Simulation summary

DFT-LDA predicts that MoSi2-type AlAu$_{2}$ (+0.5% biaxial strain in the (001) plane) has a mean density of states in a window of roughly ±0.2 eV centred on E$_{F}$ of 0.233 states/eV per atom, a Fermi velocity averaged over the Fermi surface of 11.76 10⁵ m/s, a strain energy of 0.433 meV per atom and an average of the two in-plane principal stresses (tension taken as positive) of 0.819 GPa.